Computed values

Within PBE+D3(BJ), a freestanding sheet of W2Mo2S5Te3 in Cm (layer number N = 1) is found to have a nearest-neighbor distance averaged over all atoms of 2.477 angstrom, a distance between the outermost atomic planes of 4.084 angstrom, a lattice parameter a of 3.291 angstrom and a lattice parameter b of 11.23 angstrom.

The (001) surface of IrO2 in P42/mnm (8.0 Å film) was studied in PBE, where its nearest-neighbor distance averaged over all atoms equals 1.932 angstrom, its slab thickness d between the centres of the outermost atoms equals 6.359 angstrom and its shortest nearest-neighbor distance equals 1.897 angstrom.

The (100) surface of RuRh5 in C2/m (17.0 Å film) was studied in PBEsol, where its nearest-neighbor distance averaged over all atoms equals 2.628 angstrom, its slab thickness d between the centres of the outermost atoms equals 14.94 angstrom and its shortest nearest-neighbor distance equals 2.595 angstrom.

the (001) Si-II surface (7.9 Å thick film) was studied in LDA, where its nearest-neighbor distance averaged over all atoms equals 2.424 angstrom, its slab thickness d between the centres of the outermost atoms equals 6.738 angstrom and its shortest nearest-neighbor distance equals 2.407 angstrom.

The (11-20) surface of alpha-GeTe in R3m (8.4 Å film) was studied in PBE, where its nearest-neighbor distance averaged over all atoms equals 2.807 angstrom, its slab thickness d between the centres of the outermost atoms equals 6.533 angstrom and its shortest nearest-neighbor distance equals 2.807 angstrom.

A freestanding sheet of NbWTe4 in Cm (2 monolayers) was studied in PBE+D3(BJ), where its nearest-neighbor distance averaged over all atoms equals 2.733 angstrom, its distance between the outermost atomic planes equals 10.57 angstrom and its average spacing between adjacent layers equals 6.732 angstrom.

Within r2SCAN+D3(BJ), a freestanding sheet of SnSSe in P2_1/m (2 monolayers) is found to have a nearest-neighbor distance averaged over all atoms of 2.615 angstrom, a distance between the outermost atomic planes of 9.344 angstrom and an average spacing between adjacent layers of 6.151 angstrom.

Within r2SCAN, the (110) surface of rock-salt RbBr in Fm-3m (12.4 Å film) is found to have a nearest-neighbor distance averaged over all atoms of 3.400 angstrom, a slab thickness d between the centres of the outermost atoms of 9.687 angstrom and a shortest nearest-neighbor distance of 3.374 angstrom.

Within PBEsol, the (100) Ga3PBi2 surface in Imm2 (8.5 Å thick film) is found to have a nearest-neighbor distance averaged over all atoms of 2.474 angstrom, a slab thickness d between the centres of the outermost atoms of 7.126 angstrom and a shortest nearest-neighbor distance of 2.325 angstrom.

the (001) MnNi2Ge2 surface in Cmcm (14.4 Å thick film) was studied in LDA (remark: doubtful), where its nearest-neighbor distance averaged over all atoms equals 2.298 angstrom, its slab thickness d between the centres of the outermost atoms equals 12.42 angstrom and its shortest nearest-neighbor distance equals 2.247 angstrom.

A freestanding sheet of ordered Hf0.5Zr0.5Se2 in C2/m (4 monolayers) was studied in PBE+D3(BJ), where its nearest-neighbor distance averaged over all atoms equals 2.672 angstrom, its distance between the outermost atomic planes equals 21.37 angstrom and its average spacing between adjacent layers equals 6.061 angstrom.

A (100) slab of Ta3Ga2 (thickness ≈ 10 Å, Cd substituted for the outermost Ga) was studied in PBEsol, where its nearest-neighbor distance averaged over all atoms equals 2.632 angstrom, its distance between the outermost atomic planes equals 9.667 angstrom and its distance from a substituted site to the nearest host atom in the film equals 2.746 angstrom.

the (010) Hf2ZrCN2 surface in Imm2 (6.9 Å thick film) was studied in PBE, where its nearest-neighbor distance averaged over all atoms equals 2.224 angstrom, its slab thickness d between the centres of the outermost atoms equals 4.696 angstrom and its shortest nearest-neighbor distance equals 2.160 angstrom.

A freestanding sheet of MoSSe in Pnma (layer number N = 1) was studied in r2SCAN+D3(BJ), where its nearest-neighbor distance averaged over all atoms equals 2.440 angstrom, its distance between the outermost atomic planes equals 3.415 angstrom, its lattice parameter a equals 3.236 angstrom and its lattice parameter b equals 5.595 angstrom.

A freestanding sheet of In4Te2SeS in Pm (layer number N = 1) was studied in PBE+D3(BJ), where its nearest-neighbor distance averaged over all atoms equals 2.669 angstrom, its distance between the outermost atomic planes equals 5.774 angstrom, its lattice parameter a equals 4.141 angstrom and its lattice parameter b equals 7.120 angstrom.

Within PBE, the (111) L12 PtNi3 surface in Pm-3m (10.6 Å thick film) is found to have a nearest-neighbor distance averaged over all atoms of 2.547 angstrom, a slab thickness d between the centres of the outermost atoms of 8.462 angstrom and a shortest nearest-neighbor distance of 2.516 angstrom.

The (010) surface of HfMoAs4 in Cm (5.0 Å film) was studied in PBEsol, where its nearest-neighbor distance averaged over all atoms equals 2.536 angstrom, its slab thickness d between the centres of the outermost atoms equals 3.654 angstrom and its shortest nearest-neighbor distance equals 2.455 angstrom.

the (10-10) Mg2ZnO3 surface in P-3m1 (7.8 Å thick film) was studied in PBEsol, where its nearest-neighbor distance averaged over all atoms equals 1.960 angstrom, its slab thickness d between the centres of the outermost atoms equals 6.888 angstrom and its shortest nearest-neighbor distance equals 1.876 angstrom.

the (110) Cs2NaScI6 surface in Fm-3m (8.4 Å thick film) was studied in PBEsol, where its nearest-neighbor distance averaged over all atoms equals 3.079 angstrom, its slab thickness d between the centres of the outermost atoms equals 7.823 angstrom and its shortest nearest-neighbor distance equals 2.758 angstrom.

Within PBE, the (100) rutile MgF2 surface (11.7 Å thick film) is found to have a nearest-neighbor distance averaged over all atoms of 1.977 angstrom, a slab thickness d between the centres of the outermost atoms of 11.39 angstrom and a shortest nearest-neighbor distance of 1.918 angstrom.

the (110) AgCu3O2 surface in Cmce (8.7 Å thick film) was studied in LDA, where its nearest-neighbor distance averaged over all atoms equals 1.882 angstrom, its slab thickness d between the centres of the outermost atoms equals 7.378 angstrom and its shortest nearest-neighbor distance equals 1.774 angstrom.

The (010) surface of YbZrSi2 in Amm2 (8.2 Å film) was studied in PBE, where its nearest-neighbor distance averaged over all atoms equals 2.636 angstrom, its slab thickness d between the centres of the outermost atoms equals 6.894 angstrom and its shortest nearest-neighbor distance equals 2.388 angstrom.

A (100) slab of ordered In0.5Ga0.5As (t_film ≈ 12 Å, surface ∥ parent {11-20}_hex, P replacing the outermost As) was studied in PBEsol, where its nearest-neighbor distance averaged over all atoms equals 2.453 angstrom, its distance between the outermost atomic planes equals 10.82 angstrom and its distance from a substituted site to the nearest host atom in the film equals 2.303 angstrom.

The (100) surface of TaWO4 in Cmmm (10.5 Å film) was studied in PBEsol, where its nearest-neighbor distance averaged over all atoms equals 1.970 angstrom, its slab thickness d between the centres of the outermost atoms equals 9.816 angstrom and its shortest nearest-neighbor distance equals 1.872 angstrom.

The (100) surface of SrZrO3 in Pnma (5.8 Å film) was studied in PBEsol, where its nearest-neighbor distance averaged over all atoms equals 2.079 angstrom, its slab thickness d between the centres of the outermost atoms equals 4.774 angstrom and its shortest nearest-neighbor distance equals 1.935 angstrom.

Within PBEsol, the (10-10) surface of dhcp Pd in P63/mmc (4.7 Å film) is found to have a nearest-neighbor distance averaged over all atoms of 2.637 angstrom, a slab thickness d between the centres of the outermost atoms of 2.340 angstrom and a shortest nearest-neighbor distance of 2.637 angstrom.

Within PBEsol, a sheet of PbICl is found to have a nearest-neighbor distance averaged over all atoms of 2.990 angstrom, a distance between the outermost atomic planes of 3.866 angstrom, a lattice parameter a of 7.639 angstrom, a lattice parameter b of 13.22 angstrom, a mean bond length at the I site for 3-fold coordination of 3.215 angstrom and a mean bond length at the Cl site for 3-fold coordination of 2.895 angstrom.

the (11-20) HfMoN2 surface in P-6m2 (5.4 Å thick film) was studied in PBEsol, where its nearest-neighbor distance averaged over all atoms equals 2.090 angstrom, its slab thickness d between the centres of the outermost atoms equals 4.359 angstrom and its shortest nearest-neighbor distance equals 2.005 angstrom.

the (001) Ni3Cd2Sn2 surface in C2/m (14.7 Å thick film) was studied in PBE, where its nearest-neighbor distance averaged over all atoms equals 2.572 angstrom, its slab thickness d between the centres of the outermost atoms equals 13.16 angstrom and its shortest nearest-neighbor distance equals 2.486 angstrom.

Within PBEsol, the (110) PdZnAl surface in F-43m (4.1 Å thick film) is found to have a nearest-neighbor distance averaged over all atoms of 2.477 angstrom, a slab thickness d between the centres of the outermost atoms of 2.174 angstrom and a shortest nearest-neighbor distance of 2.443 angstrom.

the (010) InGaS2Te surface in Imm2 (7.5 Å thick film) was studied in r2SCAN, where its nearest-neighbor distance averaged over all atoms equals 2.431 angstrom, its slab thickness d between the centres of the outermost atoms equals 8.237 angstrom and its shortest nearest-neighbor distance equals 2.266 angstrom.

Within PBE, the (11-20) WC-type TaN surface (7.4 Å thick film) is found to have a nearest-neighbor distance averaged over all atoms of 2.150 angstrom, a slab thickness d between the centres of the outermost atoms of 5.716 angstrom and a shortest nearest-neighbor distance of 2.062 angstrom.